Computed values

Crystal  Space group  Functional  Shortest Y–neighbor distance in the first coordination shell [Å]  Distance from yttrium to the furthest atom in its first coordination sphere [Å]
F2SeTeY2  C2/m  r²SCAN  2.364  3.004
Y-Sc-Pt-Pd compound Y2ScPt6Pd3  C2/m  r²SCAN  2.855  2.909
M'-O4TaY  -  r²SCAN  2.285  2.525
yttrium selenide Y2Se3  C2/m  HSE  2.835  2.921
Y3Zn2CdIn6  C2/m  r²SCAN  3.149  3.224
lanthanum yttrium iron silicide La2YFe3Si6  C2/m  r²SCAN  3.043  3.476